Computed values

cubic boron arsenide, C–vacancy defect pair (C_As–v_B), trigonal C_3v center, charge q = -1 by HSE06 at r2SCAN's lattice (remark: the ground state's spin is unsure; another spin is lower in r2SCAN) => average C–B bond length (3 bonds of the defect C, 64-site supercell, single k-point) 1.636 Å